Simulation summary

Task: estimate the GGA-PBEsol result for the (10-10) face of NiCu (P6$_{3}$/mmc) (6.4 Å thick).
Answer: density of states within about 0.2 eV of the Fermi level 1.029 states/eV per atom, spin polarisation near the Fermi level -57.38 % and largest spin moment on one atom 0.534 μB

Task: estimate the GGA-PBEsol result for Al at the Ni position ($\mathrm{Al_{Ni}}$) in Ta$_{5}$Ni$_{4}$P$_{4}$ (P-1) (1 out of 8).
Answer: substitution energy 0.96 eV

Task: estimate the HSE06 result for the (100) face of Sr$_{4}$CaS$_{5}$ (I4/mmm) (6.3 Å thick).
Answer: ionization potential 4.30 eV

Q: What does HSE06 give for the (10-10) face of InAl$_{2}$P$_{2}$As (P6$_{3}$mc) (6.9 Å thick)?
A: The mean distance to the nearest neighbour is 2.392 Å, the distance between the film's outermost nuclei is 5.512 Å and the shortest distance between two atoms is 2.259 Å.

Task: estimate the HSE06 result for the (11-20) surface of TiV2C2 (R-3m) (7.3 Å film).
Answer: density of states within about 0.2 eV of the Fermi level 0.350 states/eV per atom

Q: What does GGA-PBEsol give for the (11-20) face of MgBe$_{2}$P$_{2}$ (P-3m1) (7.3 Å thick)?
A: The surface energy is 0.99 J/m2.

Q: What does HISS give for a 2D form of Sn$_{3}$S$_{4}$Se$_{2}$ (R3) (number of layers: 1) (remark: doubtful)?
A: The electron affinity is 4.89 eV.

Task: estimate the vdW-DF3-opt2 result for the neutral C interstitial ($\mathrm{C_{i}}$) in PdNi$_{3}$In$_{6}$ (P3m1) (30 atoms/cell).
Answer: density of states within about 0.4 eV of the Fermi level 0.337 states/eV per atom